DFT results

Task: estimate the r²SCAN result for hexagonal IrSn (P-62m, No. 189).
Answer: energy above the convex hull of competing phases 16 meV atom⁻¹

Task: estimate the r²SCAN+rVV10 result for an orthorhombic ordered K0.5Na0.5GaSb4(0 1 3) slab (Pmn2_1, No. 31) (remark: may be polar).
Answer: surface energy γ 0.57 J m-2

Q: What does Boltzmann equation in PET-MAD, on a structure that the potential relaxed and DFT didn't, with Sn's mass set to 178.5 give for HfSn2O6 (Pnnm) (temperature: 300, grain: 20, mass of: Sn, mass: 178.5)?
A: The relative coherence contribution to the lattice thermal conductivity at 300 K (BTE, machine-learned potential, mass of one element modified) is 2.49 %, the 4ph share of the total scattering rate of heat-carrying phonons at 300 K (phonon BTE with an ML potential, mass substitution on one element) is 3.6 %, the phonon MFP at 50% κL accumulation at 300 K from the MLIP-based BTE with the atomic mass of one element modified is 82.1 nm, the phonon BTE thermal conductivity in the a direction at 300 K from an ML potential with a modified mass for one atomic species is 21.76 W/(m K), the lattice thermal conductivity along the b axis at 300 K from the Boltzmann transport equation using a machine-learning potential with the atomic mass of one element changed is 26.73 W/(m K) and the c-axis lattice thermal conductivity κl at T = 300 K from Boltzmann transport with a machine-learning force field (MLFF) and a modified mass for one atomic species is 40.37 W/(m K).

Task: estimate the r²SCAN result for hexagonal Li3Mo2N4 (P-6m2, No. 187).
Answer: atomic volume 9.1 Å^3/atom

Task: estimate the r²SCAN result for hexagonal Mo3N4V (P6_3mc, No. 186).
Answer: largest atomic magnetic moment 0.91 Bohr magnetons, volume magnetization μ0M 0.04 T, spin polarization ratio at the Fermi energy (absolute value) 50 % and energy by which FM order is favored over the best competing order 7 meV per magnetic atom

Q: What does r²SCAN+rVV10 give for Sr4Sb2Se (Pbam)?
A: The atomic volume is 37.3 Å^3/atom.

Q: What does r²SCAN give for tetragonal C4OTi5 (I4/m, No. 87) (spin-orbit: if heavy)?
A: The electron-phonon-coupling-weighted log-average phonon energy is 44.4 meV, the intrinsic London penetration depth from r²SCAN, with any correction for spin-orbit coupling is 49 nm, the clean-limit coherence length (r2SCAN, with any SOC correction) is 2719 nm and the electron–phonon coupling constant times mean square phonon energy (r2SCAN, including any spin–orbit correction) is 991 meV².

Q: What does r²SCAN give for a monoclinic calcium metavanadate(0 0 1) slab (C2/m, No. 12) (remark: perhaps lowered by a distortion)?
A: The surface energy γ is 0.38 J m-2.

Q: What does PBEsol give for cubic Fe4Sb12Th (Im-3, No. 204)?
A: The shear modulus μ is 71 GPa and the Young's modulus E is 173 GPa.

Task: estimate the r²SCAN+D4 result for triclinic C12H13BNF (P1, No. 1).
Answer: volumetric mass density 1.25 g/cm^3

Q: What does r²SCAN give for tetragonal BiIr2SbScTa (I-4, No. 82)?
A: The shear modulus μ is 67 GPa and the Young's modulus E is 176 GPa.

Q: What does DD-r²SCANH with spin-orbit coupling give for rhombohedral O8Pt3Zn2 (R3m, No. 160)?
A: The DD-r2SCANH minimum direct gap minus fundamental gap is 0.01 eV.